Formula, Case, Theory, Remark, "Adsorption energy for molecular (undissociated) adsorption, negative if favorable [eV]"
a-Si₃N₄ with an areal density of 4.3 per nm² for NH₂ and 4.3 per nm² for NH, "GeH4 adsorbed, lateral cell area: 1.16 nm²", rev-vdW-DF2//r2SCAN+rVV10, not checked against measurements; one patch of a glass that a learned potential made; the slab has a lower form, -0.30
bare ruthenium(0001), "tetrakis(ethylmethylamido)hafnium adsorbed on a full inhibitor layer of (dimethylamino)trimethylsilane (bound by SiMe3(NMe2) → SiC5H14N* + ½ H2; 1.9 per nm²), lateral cell area: 1.57 nm²", r2SCAN+rVV10, not checked against measurements, -0.71
bare tungsten(110), "bis(cyclopentadienyl)dimethylhafnium adsorbed on a full inhibitor layer of pyridine (bound by pyridine → C5H4N* + ½ H2; 4.7 per nm²), lateral cell area: 1.48 nm²", optB88-vdW//r2SCAN+rVV10, not checked against measurements, -0.82
bare molybdenum(110), "diethylzinc adsorbed on a full inhibitor layer of (dimethylamino)trimethylsilane (bound by SiMe3(NMe2) → SiC5H14N* + ½ H2; 2.0 per nm²), less one molecule per cell,, lateral cell area: 1.54 nm²", rev-vdW-DF2//r2SCAN+rVV10, not checked against measurements, -1.72
clean TiN(100) surface, "tricarbonyl(trimethylenemethane)ruthenium adsorbed on a full inhibitor layer of CF3COOH (bound by CF3COOH → C2O2F3* + ½ H2; 5.6 per nm²), less one molecule per cell,, lateral cell area: 1.78 nm²", optB88-vdW//r2SCAN+rVV10, not checked against measurements; its electronic state is in doubt, -0.80
amorphous SiO₂ with 4.1 OH/nm², "HfCl4 adsorbed on a full inhibitor layer of 1,3-diisopropylimidazol-2-ylidene (bound by IiPr + H* → C9H17N2*; 0.7 per nm²), lateral cell area: 1.45 nm²", r2SCAN+rVV10, not checked against measurements; includes a rearrangement of the surface; one patch of a glass that a learned potential made; the slab has a lower form, -2.53
amorphous Al₂O₃ with 7.2 OH/nm², "MoO2Cl2 adsorbed on a full inhibitor layer of butylamine (bound by BuNH2 + OH* → C4H10N* + H2O; 3.6 per nm²), less one molecule per cell,, lateral cell area: 1.11 nm²", ωB97M-V//r2SCAN+rVV10, not checked against measurements; one patch of a glass that a learned potential made; the slab has a lower form, -1.31
bare copper(111), "dichlorobis(cyclopentadienyl)hafnium adsorbed on a full inhibitor layer of acetylacetone (enol) (bound by Hacac → C5H7O2* + ½ H2; 2.7 per nm²), lateral cell area: 1.48 nm²", rev-vdW-DF2//r2SCAN+rVV10, "not checked against measurements; the inhibitors move aside, over an unknown barrier", -0.67